Computed values

Hf3Zr3C4N2 (space group P-3m1), neutral C-on-N antisite, 36-atom cell by PBEsol -> density of states within about 0.4 eV of the Fermi energy 0.184 states/eV per atom
Co1 La12 Pt11 Sc6 (space group Amm2) by WC -> density of states within about 0.4 eV of the Fermi energy 1.030 states/eV per atom
Al4 Rh1 Si2 Sr1 (space group P4/mmm) by PBEsol -> density of states within about 0.4 eV of the Fermi energy 0.239 states/eV per atom
B1 Pd6 Si1 Sr2 (space group R-3m) by r²SCAN -> density of states within about 0.4 eV of the Fermi energy 0.386 states/eV per atom
Ge1 Hf1 Pd1 (space group P31m) by PBEsol -> density of states within about 0.4 eV of the Fermi energy 0.405 states/eV per atom
Nb1 Pd1 Zr2 (space group P4/mmm), Zr_Pd^0 defect, 32-atom cell by r²SCAN -> density of states within about 0.4 eV of the Fermi energy 0.953 states/eV per atom
Ca1 F5 Zn1 (space group C2/c), Cd_Zn defect, 1 in 4 by HSE06 -> density of states within about 0.4 eV of the Fermi energy 0.353 states/eV per atom
Ni5 Se2 Si1 (space group I4/mmm) by LDA -> density of states within about 0.4 eV of the Fermi energy 0.557 states/eV per atom
Al1 Ge2 La2 (space group P4/mbm) by HSE06 -> density of states within about 0.4 eV of the Fermi energy 0.401 states/eV per atom
V3Te2 (space group I4/mmm) by rVV10 -> density of states within about 0.4 eV of the Fermi energy 0.757 states/eV per atom
Ca1 Ge2 Pt4 (space group P42/mnm) by rev-vdW-DF2 -> density of states within about 0.4 eV of the Fermi energy 0.418 states/eV per atom
N6 Ti1 Zr5 (space group P-3m1), Hf_Ti defect, 1 in 4 by r²SCAN -> density of states within about 0.4 eV of the Fermi energy 0.331 states/eV per atom
InGa6N4Sb3 (space group Cm) by PBEsol -> density of states within about 0.4 eV of the Fermi energy 0.235 states/eV per atom
LaPdGaN (space group P4/nmm) by TM -> density of states within about 0.4 eV of the Fermi energy 0.354 states/eV per atom
Se2 Ta1 (space group P-6m2) by HISS -> density of states within about 0.4 eV of the Fermi energy 0.536 states/eV per atom
F6 Ga1 Pd1 (space group P-1), V_F^0 defect (site 3 of 3), 32-atom cell by AM05 -> density of states within about 0.4 eV of the Fermi energy 0.395 states/eV per atom
Ti2Rh (space group I4/mmm), Ga substituting for Rh, 1 in 9 by LDA -> density of states within about 0.4 eV of the Fermi energy 0.644 states/eV per atom
Au1 Rh3 Y4 (space group P4/mmm), V_Rh^0 defect (site 1 of 2), 32-atom cell by HSE06 -> density of states within about 0.4 eV of the Fermi energy 0.476 states/eV per atom
Mo1 Sc2 Si2 (space group P4/mbm), Ta_Sc defect, 1 in 12 by PBEsol -> density of states within about 0.4 eV of the Fermi energy 0.582 states/eV per atom
Cu1 In2 Sn2 (space group C2/c), Sn_i^0 defect, 30-atom cell by HISS -> density of states within about 0.4 eV of the Fermi energy 0.350 states/eV per atom
P1 Rh3 Y1 (space group I4mm), Pt_Rh defect (12-fold site), 1 in 15 by PBEsol -> density of states within about 0.4 eV of the Fermi energy 0.569 states/eV per atom
Bi2 Hf3 V1 Zr3 (space group P31m) by r²SCAN -> density of states within about 0.4 eV of the Fermi energy 0.756 states/eV per atom
TiReMoS3Se3 (space group Cm) by HSE06+D3(BJ) -> density of states within about 0.4 eV of the Fermi energy 0.117 states/eV per atom
theta-Al2Cu (space group I4/mcm), Ti_Cu defect, 25% Ti by LDA -> density of states within about 0.4 eV of the Fermi energy 0.435 states/eV per atom